First-principles data

rev-vdW-DF2 with spin-orbit coupling run on a 5-layer stack of WS2 in AbA BaB AbA BaB AbA stacking, sites lettered from the bottom, anions in capitals (remark: not checked against measurements) finished: change in average atomic-site electrostatic potential from layer 1 to layer 2 (numbered from the bottom up) = 8.1 mV, change in average atomic-site electrostatic potential from layer 2 to layer 3 (numbered from the bottom up) = 0.1 mV, change in average atomic-site electrostatic potential from layer 3 to layer 4 (numbered from the bottom up) = -0.1 mV, change in average atomic-site electrostatic potential from layer 4 to layer 5 (numbered from the bottom up) = -8.1 mV
rev-vdW-DF2 run on a 5-layer stack of WSe2 in AbA BcB CaC AbA BcB stacking, sites lettered from the bottom, anions in capitals (remark: not checked against measurements) finished: change in average atomic-site electrostatic potential from layer 1 to layer 2 (numbered from the bottom up) = -42.6 mV, change in average atomic-site electrostatic potential from layer 2 to layer 3 (numbered from the bottom up) = -53.2 mV, change in average atomic-site electrostatic potential from layer 3 to layer 4 (numbered from the bottom up) = -53.4 mV, change in average atomic-site electrostatic potential from layer 4 to layer 5 (numbered from the bottom up) = -62.0 mV
r2SCAN+rVV10 run on 4-layer stack of BN in Ab Ca Ab Ba stacking, sites lettered from the bottom, anions in capitals (remark: not checked against measurements) finished: change in average atomic-site electrostatic potential from layer 1 to layer 2 (numbered from the bottom up) = -90.6 mV, charge transfer (CT) in electrons from lower layer 1 to upper layer 2 = 2.99 ×10¹² cm⁻², change in average atomic-site electrostatic potential from layer 2 to layer 3 (numbered from the bottom up) = 119.0 mV, charge transfer (CT) in electrons from lower layer 2 to upper layer 3 = -3.25 ×10¹² cm⁻², change in average atomic-site electrostatic potential from layer 3 to layer 4 (numbered from the bottom up) = -22.0 mV, charge transfer (CT) in electrons from lower layer 3 to upper layer 4 = 0.17 ×10¹² cm⁻²
optB86b-vdW run on 5-layer stack of MoS2 in AbA BcB AbA BaB CbC stacking, sites lettered from the bottom, anions in capitals (remark: not checked against measurements) finished: change in average atomic-site electrostatic potential from layer 1 to layer 2 (numbered from the bottom up) = -48.6 mV, change in average atomic-site electrostatic potential from layer 2 to layer 3 (numbered from the bottom up) = 56.3 mV, change in average atomic-site electrostatic potential from layer 3 to layer 4 (numbered from the bottom up) = 1.2 mV, change in average atomic-site electrostatic potential from layer 4 to layer 5 (numbered from the bottom up) = 50.3 mV